* amorphous Si3N4 with 4.3 F and 4.3 NH per nm², band of the N-H stretch of hydrogen-bonded NH bonded to two Si (2 modes per cell), supercell cross-section 1.2 nm²: r²SCAN+rVV10 (remark: such values missed their lab check in r2SCAN+rVV10; one small patch, and a learned potential made the glass) harmonic vibrational frequency (intensity-weighted average) 3521 cm-1, harmonic vibrational frequency upon H-to-D isotopic substitution 2574 cm-1
* hydroxylated monoclinic HfO2(-111), with 2.3 terminal OH and 2.3 bridging OH per nm², band of the umbrella of CH3 bonded to S (one mode per cell) at the reacting site after the step OH* + MeSO3H → O3SMe* + H2O, 1.3 nm² cell: rev-vdW-DF2 (remark: such values missed their lab check in r2SCAN+rVV10; the product may have lower forms) ν̃_harm 1301 cm-1
* hydroxylated α-cristobalite SiO₂(101) (single silanols, 4.9 OH/nm²), band of the torsion of OH bonded to Si (one mode per cell) at the reacting site before the step O-HfCl3* + MeNH2 → O-HfCl2(NHMe)* + HCl (earlier: HfCl4 binds at O-H and loses Cl as HCl), supercell cross-section 1.6 nm²: r²SCAN+rVV10 (remark: such values missed their lab check in r2SCAN+rVV10) ν̃_harm 509 cm-1, harmonic vibrational frequency upon H-to-D isotopic substitution 369 cm-1
* bare Ag(111), band of the symmetric C-H stretch of CH3 bonded to N (2 modes per cell) at the reacting site after the step SiMe3(NMe2) → SiMe3* + NMe2*, 1.2 nm² cell: PBEsol (remark: such values missed their lab check in r2SCAN+rVV10; the product may have lower forms) harmonic vibrational frequency (intensity-weighted average) 2828 cm-1